Calculated properties

crystal, symmetry, method, result
rock salt ThGe, -, DFT (r2SCAN), nearest neighbours (Th–Ge) 3.05 Å
InGeWO₆, P4₂nm, r2SCAN+U, nearest neighbours (Ge–O) 1.88 Å; nearest neighbours (W–O) 1.93 Å; nearest neighbours (In–O) 2.09 Å
KLuZnS₃, Cmcm, DFT (r2SCAN), nearest neighbours (Zn–S) 2.29 Å; nearest neighbours (Lu–S) 2.69 Å; nearest neighbours (K–S) 3.24 Å
RbNaY₂Cl₈, P2/m, r2SCAN+rVV10, nearest neighbours (Y–Cl) 2.57 Å; nearest neighbours (Na–Cl) 2.76 Å; nearest neighbours (Rb–Cl) 3.08 Å
YAl₄, Imma, DFT (r2SCAN), nearest neighbours (Al–Al) 2.62 Å; nearest neighbours (Y–Al) 3.08 Å
TiTaAlN, P-6m2, DFT (r2SCAN), nearest neighbours (Ti–N) 2.08 Å; nearest neighbours (Ta–N) 2.18 Å; nearest neighbours (Ti–Al) 2.81 Å; nearest neighbours (Ta–Al) 2.83 Å
K₂NiBr₆, Fm-3m, r2SCAN+U+rVV10, nearest neighbours (Ni–Br) 2.43 Å; nearest neighbours (K–Br) 3.54 Å
Cu₅Au₂Zn₄, C2/m, DFT (r2SCAN), nearest neighbours (Cu–Zn) 2.55 Å; nearest neighbours (Cu–Au) 2.60 Å
Na2SrUF8, I-4m2, r2SCAN+U, nearest neighbours (U–F) 2.30 Å; nearest neighbours (Na–F) 2.45 Å; nearest neighbours (Sr–F) 2.47 Å
C15H13BrN2O, P21, r2SCAN+rVV10, nearest neighbours (H–N) 1.02 Å; nearest neighbours (C–H) 1.08 Å; nearest neighbours (C–O) 1.24 Å; nearest neighbours (C–N) 1.28 Å; nearest neighbours (C–C) 1.39 Å; nearest neighbours (C–Br) 1.90 Å
CsRbGa₂Cl₈, R-3, r2SCAN+rVV10, nearest neighbours (Ga–Cl) 2.18 Å; nearest neighbours (Rb–Cl) 3.31 Å; nearest neighbours (Cs–Cl) 3.53 Å
Na₂BiSbS₄, P2/m, DFT (r2SCAN), nearest neighbours (Sb–S) 2.78 Å; nearest neighbours (Bi–S) 2.83 Å; nearest neighbours (Na–S) 2.89 Å
BaLaPd2Ga2, P-3m1, DFT (r2SCAN), nearest neighbours (Pd–Ga) 2.59 Å; nearest neighbours (La–Pd) 3.19 Å; nearest neighbours (Ba–Ga) 3.51 Å
cubic double perovskite Sr₂MnWO₆, Fm-3m, r2SCAN+U, nearest neighbours (W–O) 1.91 Å; nearest neighbours (Mn–O) 2.11 Å; nearest neighbours (Sr–O) 2.85 Å
Er₂Ru₃Si₅, Ibam, DFT (r2SCAN), nearest neighbours (Ru–Si) 2.35 Å; nearest neighbours (Er–Si) 2.95 Å
BaGaNbO₅, C2/c, DFT (r2SCAN), nearest neighbours (Ga–O) 1.85 Å; nearest neighbours (Nb–O) 1.96 Å; nearest neighbours (Ba–O) 2.62 Å
Zr2PTe, P63/mmc, DFT (r2SCAN), nearest neighbours (Zr–P) 2.58 Å; nearest neighbours (Zr–Te) 3.02 Å
Sr₄SnSbO, Cmcm, r2SCAN+rVV10, nearest neighbours (Sr–O) 2.50 Å; nearest neighbours (Sr–Sb) 3.34 Å; nearest neighbours (Sr–Sn) 3.39 Å
PbPuO₄, Pbcm, r2SCAN+U, nearest neighbours (Pu–O) 1.84 Å; nearest neighbours (Pb–O) 2.46 Å
TiPd₆Ag, P4/mmm, DFT (r2SCAN), nearest neighbours (Pd–Pd) 2.72 Å; nearest neighbours (Ti–Pd) 2.72 Å; nearest neighbours (Pd–Ag) 2.77 Å
TiNbCAs, P6₃mc, DFT (r2SCAN), nearest neighbours (Ti–C) 2.18 Å; nearest neighbours (Nb–C) 2.24 Å; nearest neighbours (Ti–As) 2.62 Å
Mg₉InGa₂, P4/mmm, DFT (r2SCAN), nearest neighbours (Mg–Ga) 3.04 Å; nearest neighbours (Mg–Mg) 3.05 Å; nearest neighbours (Mg–In) 3.08 Å
Ca2Au5Ga3, P-4m2, DFT (r2SCAN), nearest neighbours (Au–Ga) 2.46 Å; nearest neighbours (Ga–Ga) 2.59 Å; nearest neighbours (Au–Au) 2.81 Å; nearest neighbours (Ca–Au) 3.14 Å
Sr₃Au, Cmcm, r2SCAN+rVV10, nearest neighbours (Sr–Au) 3.17 Å
SnIrS₃, P2₁/m, r2SCAN+rVV10, nearest neighbours (Ir–S) 2.38 Å; nearest neighbours (Sn–S) 2.52 Å
LaCuZnFeO₆, Pc, r2SCAN+U, nearest neighbours (Fe–O) 1.80 Å; nearest neighbours (Cu–O) 1.83 Å; nearest neighbours (Zn–O) 1.99 Å; nearest neighbours (La–O) 2.30 Å
SrAg₃Ga₃, P2₁/m, DFT (r2SCAN), nearest neighbours (Ga–Ga) 2.53 Å; nearest neighbours (Ag–Ga) 2.56 Å; nearest neighbours (Sr–Ga) 3.34 Å
Ca₃Mg₄, P6₃/m, DFT (r2SCAN), nearest neighbours (Mg–Mg) 3.26 Å; nearest neighbours (Ca–Mg) 3.38 Å
EuZn₁₁, I4₁/amd, DFT (r2SCAN), nearest neighbours (Zn–Zn) 2.56 Å; nearest neighbours (Eu–Zn) 3.26 Å
Tl₂Cu₂ZrSe₄, C2/m, DFT (r2SCAN), nearest neighbours (Cu–Se) 2.42 Å; nearest neighbours (Zr–Se) 2.73 Å; nearest neighbours (Tl–Se) 3.21 Å
Sc₅Co₂, C2/c, DFT (r2SCAN), nearest neighbours (Sc–Co) 2.43 Å
Cs₆HfS₄, P6₃mc, r2SCAN+rVV10, nearest neighbours (Hf–S) 2.40 Å; nearest neighbours (Cs–S) 3.54 Å